First-principles data

Crystal	Symmetry	Case	Method	Result
monoclinic InSc$_{2}$Y$_{9}$N$_{12}$	No. 12	+1% uniaxial strain along [001]	PET-OMat-S (machine-learned potential)	cell volume per atom 14.1 Å^3/atom
trigonal MoHfN$_{2}$	No. 164	-	r2SCAN meta-GGA	density of states N(E) averaged over approximately E$_{F}$ ± 0.2 eV 0.281 states/eV per atom; mean magnitude of the group velocity on the Fermi surface 4.031 10⁵ m/s
rhombohedral SnPbSSe	No. 160	-1% biaxial strain in the (0001) plane	GGA-PBEsol	E(ε) − E(0) 1.425 meV/atom; average in-plane stress (tensile positive) -0.809 GPa
tetragonal AlAuCs$_{2}$I$_{6}$	No. 123	-	r2SCAN meta-GGA	ΔE$_{f}$ -1.10 eV/atom